Calculated properties

Ca2CuIrO6 (P21/c) by r2SCAN meta-GGA (remark: elastically unstable) → elastic constant (C46) -6.8 GPa